DFT results

## Hf2ZrSnN (Cmcm)
DFT (r2SCAN) results
450 nm reflectance: 41 %
550 nm reflectance: 47 %
633 nm reflectance: 51 %
650 nm reflectance: 52 %

## Sr2Pd4Sb3 (Cmce)
DFT (r2SCAN) results
450 nm reflectance: 38 %
550 nm reflectance: 43 %
633 nm reflectance: 50 %
650 nm reflectance: 51 %

## tetragonal Ti$_{3}$Ni$_{4}$Ga (P4/mmm)
DFT (r2SCAN) results
450 nm reflectance: 50 %
550 nm reflectance: 47 %
633 nm reflectance: 43 %
650 nm reflectance: 42 %

## Mg2ZnIn (I4/mmm)
DFT (r2SCAN) results
450 nm reflectance: 84 %
550 nm reflectance: 82 %
633 nm reflectance: 76 %
650 nm reflectance: 75 %

## Sc2Pd4GeSi (Amm2)
DFT (r2SCAN) results
450 nm reflectance: 48 %
550 nm reflectance: 50 %
633 nm reflectance: 49 %
650 nm reflectance: 49 %

## tetragonal ordered EuCd$_{0.5}$Zn$_{0.5}$ (P4/mmm)
DFT (r2SCAN) results
450 nm reflectance: 49 %
550 nm reflectance: 45 %
633 nm reflectance: 50 %
650 nm reflectance: 52 %

## Zr2PdZn (P4/mmm)
DFT (r2SCAN) results
450 nm reflectance: 46 %
550 nm reflectance: 57 %
633 nm reflectance: 61 %
650 nm reflectance: 61 %

## HoCoIn5 (P4/mmm)
DFT (r2SCAN) results
450 nm reflectance: 62 %
550 nm reflectance: 66 %
633 nm reflectance: 59 %
650 nm reflectance: 58 %

## tetragonal ZrPd$_{5}$Sb (P4/mmm)
DFT (r2SCAN) results
450 nm reflectance: 55 %
550 nm reflectance: 62 %
633 nm reflectance: 63 %
650 nm reflectance: 62 %

## tetragonal La$_{2}$Pd$_{3}$Ga$_{4}$Si (P-4m2)
DFT (r2SCAN) results
450 nm reflectance: 51 %
550 nm reflectance: 55 %
633 nm reflectance: 59 %
650 nm reflectance: 60 %

## rhombohedral Lu$_{2}$Zn$_{17}$ (R-3m)
DFT (r2SCAN) results
450 nm reflectance: 67 %
550 nm reflectance: 60 %
633 nm reflectance: 60 %
650 nm reflectance: 61 %

## monoclinic As$_{3}$Se$_{4}$ (C2/m)
r²SCAN+rVV10 results
450 nm reflectance: 69 %
550 nm reflectance: 64 %
633 nm reflectance: 62 %
650 nm reflectance: 62 %

## orthorhombic IrPtB (Fdd2)
DFT (r2SCAN) results
450 nm reflectance: 50 %
550 nm reflectance: 50 %
633 nm reflectance: 53 %
650 nm reflectance: 54 %

## NbB3 (C2/c)
DFT (r2SCAN) results
450 nm reflectance: 48 %
550 nm reflectance: 55 %
633 nm reflectance: 57 %
650 nm reflectance: 57 %

## trigonal Sc$_{3}$ZrC$_{2}$S$_{2}$ (P3m1)
DFT (r2SCAN) results
450 nm reflectance: 40 %
550 nm reflectance: 41 %
633 nm reflectance: 37 %
650 nm reflectance: 37 %

## orthorhombic LaLuNi$_{2}$Al$_{4}$ (Amm2)
DFT (r2SCAN) results
450 nm reflectance: 51 %
550 nm reflectance: 56 %
633 nm reflectance: 55 %
650 nm reflectance: 55 %